At the HSE level, Cl on O's site in amorphous In-Ga-Zn oxide (In:Ga:Zn = 3:2:1) (at an O site originally bonded to Ga at 1.97 Å, In at 2.12 Å, In at 2.19 Å, In at 2.22 Å) (remark: a learned potential made the glass; not checked against measurements; one site in one model) shows a transition level below conduction band (+1/-1) of -1.16 eV.
According to LAK on r2SCAN geometries, a Ga atom (bonded to 4 O; 3.19 Å from the defect) at an O vacancy (charge 0; the missing O was bonded to 2 In and 1 Zn; nearest metals Zn at 1.7 Å, In at 1.8 Å, In at 2.3 Å, Ga at 3.2 Å and Ga at 3.2 Å) in a-InGaZnO₄ cooled at a rate of 270 × 10¹² K/s (remark: such values missed their lab check; a learned potential made the glass) has a quadrupole coupling C_Q of ⁷¹Ga of -14.6 MHz.
At the transition-state theory on r2SCAN+rVV10 level, the reaction [C2H3O2]* + MoCl5 → Cl* + [C2H3O2]MoCl4* at a full inhibitor layer of acetic acid (bound by AcOH + OH* → C2H3O2* + H2O; 5.7 per nm²) on OH-covered wurtzite CoO(0001) (5.7 bridging OH/nm²) as a model for the native oxide on Co (1.40 nm² supercell, gas pressure 10 Pa) (remark: not checked against measurements; from a constrained structure, not a true saddle; its electronic state is in doubt; other bonds change too; with estimated vibrations) shows a log10 of the reverse rate constant in s⁻¹ (400 °C) of 9.6.
At the transition-state theory on rev-vdW-DF2//r2SCAN+rVV10 level, the reaction O-H* + MoCl5 → O-MoCl4* + HCl on amorphous WO₃, OH coverage 4.1 nm⁻² (native WOx model) (1.46 nm² supercell, gas pressure 10 Pa) (remark: not checked against measurements; one patch of a glass that a learned potential made) shows a Arrhenius activation energy of desorption of the gaseous product (250 °C) of 0.26 eV and a log10 of the rate constant of desorption of the gaseous product in s⁻¹ (250 °C) of 12.4.
According to r2SCAN+rVV10, Nd-doped polar orthorhombic HfO₂ (Pca2₁) with Nd on 6.25% of cation sites and charge-compensating vacancies on 1.56% of O sites ((111) epitaxial film, -2% biaxial strain, alloy modeled by one Hf₃₀Nd₂O₆₃ SQS) has an effective coordination number of Nd of 6.8, a mean bond length of Nd of 2.352 Å, an effective coordination number of Hf of 6.6, a mean bond length of Hf of 2.114 Å, an effective coordination number of O of 3.3 and a mean bond length of O of 2.119 Å.
At the PBEsol + Boltzmann transport with a constant mean free path level, Mo₂CoB₂ (space group Immm, no. 71) (r2SCAN-relaxed structure, a < b < c) (remark: not checked against measurements) shows a transverse orbital magnetoresistance Δρ/ρ (averaged over three axes, with field times mean free path at 100 T nm) of 1.5 %, a transverse orbital magnetoresistance Δρ/ρ (averaged over three axes, with field times mean free path at 1000 T nm) of 36 %, a longitudinal orbital magnetoresistance Δρ/ρ (averaged over three axes, with field times mean free path at 100 T nm) of 0.64 % and a longitudinal orbital magnetoresistance Δρ/ρ (averaged over three axes, with field times mean free path at 1000 T nm) of 17 %.
According to CCSD(T)//ωB97X-D3(BJ), the gas-phase bond fission of CH₃Br yielding CH₂Br + H (remark: not checked against measurements) has a bond dissociation energy at 0 K of 4.26 eV.
At the r2SCAN+rVV10 level, amorphous HfO₂ with F (rearranged, 0.8 HF adsorbed per nm²) (1.20 nm^2 surface supercell) (remark: one patch of a glass that a learned potential made) shows a shift of the vacuum level from the unmodified surface (against the potential deep in the slab) of -0.24 eV.
According to r2SCAN+rVV10//rev-vdW-DF2, the reaction cyclo[C(CH2CH3)CHCH(O)CHCHCH]* → PhEt* + O* on Mo(111) (PhEt: ethylbenzene) (remark: not checked against measurements) has a reaction energy (each species adsorbed separately) of -1.14 eV.
According to r2SCAN+rVV10, a ferroelectric o-phase (Pca21) HfO₂ (001) layer between two grounded Nb (110) contacts (8 cation planes thick, bcc Nb strained to fit the film, abrupt single-domain model, polarization counted from cubic fluorite, planes counted from the interface that the polarization points away from) (remark: not checked against measurements) has a density of states at the Fermi level in cation plane 1 of 0.14 per eV per cation, a density of states at the Fermi level in cation plane 2 of 0.0057 per eV per cation, a density of states at the Fermi level in cation plane 3 of 0.00049 per eV per cation, a density of states at the Fermi level in cation plane 4 of 4e-05 per eV per cation, a density of states at the Fermi level in cation plane 5 of 8.8e-05 per eV per cation and a density of states at the Fermi level in cation plane 6 of 0.0011 per eV per cation.
At the GGA-PBEsol level, a self-supporting film (orientation (110), thickness 0.8 nm) of CoAl (space group Pm3̄m, no. 221) (4 atomic planes, ordered array of 8.9 Cl adatoms per nm² on the upper surface, at 300 K, current flow in the [11̄0] direction) (remark: not checked against measurements; the adsorbed atoms are so close that they probably repel and overlap) shows a ballistic conductance per width of 3.52 G₀/nm, a ballistic conductance per cross-sectional area of 0.341 ×10¹⁵ S/m², a ratio to the bulk's ballistic conductance per area of 0.782, a ratio to the bulk's conductivity (at the same constant relaxation time) of 0.309 and a ratio to the clean film's ballistic conductance (along the same crystal direction) of 0.610.
At the RPBE//rev-vdW-DF2 level, the reaction cyclo[C(CHCH3)CHCHCHCH]* → cyclo[C(CHCH2)CHCHCHCH]* + H* on Al/Ir-terminated IrAl(110) (remark: not checked against measurements) shows a reaction energy (each species adsorbed separately) of -0.15 eV.
According to optB88-vdW on rev-vdW-DF2 geometries, an ordered monolayer of the carboxylic acid C13H26O2 (R-COOH → RCOO* + ½ H2, R = dodecyl) on clean Ru(0001) (remark: not checked against measurements; a small difference, which magnifies errors) has a reaction energy per added molecule (on going from 3.97 to 4.54 per nm², negative if favourable) of -3.5 eV and a reaction energy per added molecule (on going from 4.54 to 5.29 per nm², negative if favourable) of -1.8 eV.
At the LAK on r2SCAN geometries level, an O atom (bonded to 2 In and 2 Zn at 1.98 to 2.22 Å) in amorphous In-Ga-Zn oxide (In:Ga:Zn = 4:2:3) (defect-free, quenched sample 4) (remark: such values missed their lab check; a learned potential made the glass) shows a quadrupole coupling C_Q of ¹⁷O of -2.78 MHz.
At the a collision-limit estimate on CCSD(T)//PBE0-D3(BJ) level, the gas-phase reaction WF5(SMe) → WF5 + SMe (remark: not checked against measurements) shows a log10 of an upper bound on the high-pressure rate constant in s⁻¹ (200 °C) of -5.7, a log10 of an upper bound on the high-pressure rate constant in s⁻¹ (300 °C) of -1.3 and a log10 of an upper bound on the high-pressure rate constant in s⁻¹ (400 °C) of 1.7.
At the r2SCAN+rVV10 level, the reaction [CH3S]* + Hf(NMe2)4 → NMe2* + [CH3S]Hf(NMe2)3 (Hf(NMe2)4 = tetrakis(dimethylamido)hafnium) at a full inhibitor layer of methanethiol (bound by MeSH → CH3S* + ½ H2; 6.1 per nm²) on clean Cu(111) (simulation cell cross-section 1.48 nm²) (remark: an unconfirmed saddle) shows a reacting Hf-S distance at the transition state of 2.63 Å, a reacting Hf-N distance at the transition state of 3.56 Å and a reacting N-Cu distance at the transition state of 1.92 Å.